Calculated properties

Calculations on RbAu2F8 in P-1 with r²SCAN yield an Au spin moment magnitude (with SOC) of 0.16 Bohr magnetons and a total spin mag. moment incl. SO coupling of 0.84 μB per formula unit.
With r2SCAN+rVV10, we obtain for Rb2U2ZrS6 in C2/m a U spin moment magnitude (with SOC) of 2.24 Bohr magnetons, a Zr spin moment magnitude (with SOC) of 0.27 Bohr magnetons and a total spin mag. moment incl. SO coupling of 5.77 μB per formula unit.
Calculations on Ca2NpO5 in C2/c with r²SCAN yield a Np spin moment magnitude (with SOC) of 0.90 Bohr magnetons and a total spin mag. moment incl. SO coupling of 0.94 μB per formula unit.
With r²SCAN, we obtain for WMoCr14 in P4/mmm a W spin moment magnitude (with SOC) of 0.83 Bohr magnetons, a Mo spin moment magnitude (with SOC) of 1.03 Bohr magnetons and a total spin mag. moment incl. SO coupling of 0.14 μB per formula unit.
Calculations on Zr2CrCoIr2Al2 in P-4m2 with r²SCAN yield a Cr spin moment magnitude (with SOC) of 3.08 Bohr magnetons, a Co spin moment magnitude (with SOC) of 1.63 Bohr magnetons and a total spin mag. moment incl. SO coupling of 1.38 μB per formula unit.
Calculations on UTiF6 in Immm with r2SCAN+U yield a U spin moment magnitude (with SOC) of 2.34 Bohr magnetons, a Ti spin moment magnitude (with SOC) of 0.78 Bohr magnetons and a total spin mag. moment incl. SO coupling of 3.90 μB per formula unit.
Calculations on Sc12Co6Sb in Im-3 with r²SCAN yield a Co spin moment magnitude (with SOC) of 0.67 Bohr magnetons and a total spin mag. moment incl. SO coupling of 1.00 μB per formula unit.
Calculations on HgCrNpO6 in C2/c with r²SCAN yield a Cr spin moment magnitude (with SOC) of 1.62 Bohr magnetons, a Np spin moment magnitude (with SOC) of 0.95 Bohr magnetons and a total spin mag. moment incl. SO coupling of 2.93 μB per formula unit.
With r²SCAN, we obtain for FePt2Cu2 in C2/m a Fe spin moment magnitude (with SOC) of 3.34 Bohr magnetons, a Pt spin moment magnitude (with SOC) of 0.24 Bohr magnetons and a total spin mag. moment incl. SO coupling of 3.73 μB per formula unit.
With r2SCAN+U, we obtain for Tl2CaCoF6 in R-3m a Co spin moment magnitude (with SOC) of 2.65 Bohr magnetons and a total spin mag. moment incl. SO coupling of 3.00 μB per formula unit.
With r2SCAN+U, we obtain for HgInUBr6 in P-31c a U spin moment magnitude (with SOC) of 1.22 Bohr magnetons.
Calculations on K2Hg3IrO6 in C2/m with r²SCAN yield an Ir spin moment magnitude (with SOC) of 0.43 Bohr magnetons.
With r²SCAN, we obtain for NiRh3Ir12 in P4/mmm a Ni spin moment magnitude (with SOC) of 0.79 Bohr magnetons and a total spin mag. moment incl. SO coupling of 1.86 μB per formula unit.
Calculations on Li4GdOsO6 in C2 with r²SCAN yield a Gd spin moment magnitude (with SOC) of 6.78 Bohr magnetons and an Os spin moment magnitude (with SOC) of 1.32 Bohr magnetons.
With r²SCAN, we obtain for Gd3Ir in Pnma a Gd spin moment magnitude (with SOC) of 7.16 Bohr magnetons and a total spin mag. moment incl. SO coupling of 22.89 μB per formula unit.
With r²SCAN, we obtain for MnPd12Au5 in C2/m a Mn spin moment magnitude (with SOC) of 4.24 Bohr magnetons, a Pd spin moment magnitude (with SOC) of 0.14 Bohr magnetons and a total spin mag. moment incl. SO coupling of 6.10 μB per formula unit.
Calculations on Ti3Te in Pm-3n with r²SCAN yield a Ti spin moment magnitude (with SOC) of 0.34 Bohr magnetons and a total spin mag. moment incl. SO coupling of 1.46 μB per formula unit.
With r²SCAN, we obtain for Fe5Ni5Ir2 in C2/m an Ir spin moment magnitude (with SOC) of 0.56 Bohr magnetons and a total spin mag. moment incl. SO coupling of 19.86 μB per formula unit.
With r²SCAN, we obtain for Hf2FeCo2IrAl2 in P-4m2 a Fe spin moment magnitude (with SOC) of 1.10 Bohr magnetons.
With r2SCAN+U, we obtain for RbBiCoF6 in P3 a Co spin moment magnitude (with SOC) of 2.63 Bohr magnetons and a total spin mag. moment incl. SO coupling of 3.00 μB per formula unit.
Calculations on Ra2GdCu2CoO7 in Pmmm with r2SCAN+U yield a Gd spin moment magnitude (with SOC) of 6.86 Bohr magnetons, a Cu spin moment magnitude (with SOC) of 0.58 Bohr magnetons and a Co spin moment magnitude (with SOC) of 1.69 Bohr magnetons.
Calculations on NbMn4Ir in F-43m with r²SCAN yield a Mn spin moment magnitude (with SOC) of 2.94 Bohr magnetons and an Ir spin moment magnitude (with SOC) of 0.21 Bohr magnetons.
Calculations on Tl2CrHf2S6 in C2/m with r²SCAN yield a Cr spin moment magnitude (with SOC) of 3.32 Bohr magnetons.
With r²SCAN, we obtain for MnPa2S5 in Pbam a Mn spin moment magnitude (with SOC) of 4.21 Bohr magnetons and a Pa spin moment magnitude (with SOC) of 0.62 Bohr magnetons.
Calculations on Ni2In-type MnPtGa with r²SCAN yield a Mn spin moment magnitude (with SOC) of 4.02 Bohr magnetons and a total spin mag. moment incl. SO coupling of 4.01 μB per formula unit.
Calculations on Gd3Pt in Pnma with r²SCAN yield a Gd spin moment magnitude (with SOC) of 7.24 Bohr magnetons and a total spin mag. moment incl. SO coupling of 23.59 μB per formula unit.
Calculations on IrF5 in C2/c with r2SCAN+rVV10 yield an Ir spin moment magnitude (with SOC) of 0.72 Bohr magnetons.
With r2SCAN+U, we obtain for TlIn2UI6 in R3 a U spin moment magnitude (with SOC) of 2.75 Bohr magnetons and a total spin mag. moment incl. SO coupling of 2.90 μB per formula unit.
Calculations on V2IrGa in Immm with r²SCAN yield a V spin moment magnitude (with SOC) of 1.03 Bohr magnetons.
With r²SCAN, we obtain for pyrochlore gadolinium iridate a Gd spin moment magnitude (with SOC) of 6.80 Bohr magnetons and a total spin mag. moment incl. SO coupling of 14.94 μB per formula unit.
With r2SCAN+rVV10, we obtain for Tl3Cr2NpSe6 in C2/m a Cr spin moment magnitude (with SOC) of 3.12 Bohr magnetons, a Np spin moment magnitude (with SOC) of 3.27 Bohr magnetons and a total spin mag. moment incl. SO coupling of 9.85 μB per formula unit.
Calculations on Ac3Al2CrO9 in P-3m1 with r2SCAN+U yield a Cr spin moment magnitude (with SOC) of 2.39 Bohr magnetons.